Computed values

r2SCAN+D3(BJ) gives boron monoselenide (R3̄m, rhombohedral) a minimum optical phonon frequency ω_min at the Γ point (imaginary modes negative) of 132.6 cm^-1.
DFT (PBEsol) predicts that hcp elemental ruthenium (P6₃/mmc, hexagonal) (+2% strain applied along the [11̄00] axis) (remark: doubtful: the k-mesh, or the interpolation on it, may be too coarse) has a minimum optical phonon frequency ω_min at the Γ point (imaginary modes negative) of 196.9 cm^-1.
EAM (force field) predicts that ZrAgAu4 (F-43m) has a minimum optical phonon frequency ω_min at the Γ point (imaginary modes negative) of -25.77 cm^-1.
hybrid DFT (HSE06) predicts that CaPtWO₆ (P312, trigonal) has a minimum optical phonon frequency ω_min at the Γ point (imaginary modes negative) of 108.3 cm^-1.
PET-OMat-S (machine-learned potential) gives Y₂NS (R3m, rhombohedral) a minimum optical phonon frequency ω_min at the Γ point (imaginary modes negative) of 139.3 cm^-1.
SOGGA11 gives VNi (P4/mmm, tetragonal) a minimum optical phonon frequency ω_min at the Γ point (imaginary modes negative) of 187.4 cm^-1.
DFT (PBEsol) gives Hg₂Zn₂Se₃Te (Cm, monoclinic) (+2.4% isotropic strain within the (001) plane) a minimum optical phonon frequency ω_min at the Γ point (imaginary modes negative) of 25.38 cm^-1.
DFT (PBEsol) gives Hg₅Zn₂Se₇ (I4̄m2, tetragonal) a minimum optical phonon frequency ω_min at the Γ point (imaginary modes negative) of 17.19 cm^-1, a mean κ_lat (T = 300 K) of 1.170 W/mK, a lattice thermal conductivity perpendicular to the c axis at 300 K of 1.348 W/mK and a κ_l,avg (300 K, no isotope scattering) of 1.176 W/mK.